Simulation summary

crystal & space group & functional & result \\
\hline
AlSiTe3 & P-31m & SCAN & atomic volume 30 Å^3/atom \\
BaTcO$_{3}$ & P6$_{3}$/mmc, no. 194 & HSE06 & largest site-resolved magnetic moment 1.54 μ_B; magnetization 0.00 T \\
YTi$_{2}$O$_{5}$ & Cc, no. 9 & r²SCAN+U & calculated electronic band gap 1.0 eV \\
Zn3Si7P6 & I-43m & LAK & calculated electronic band gap 1.4 eV \\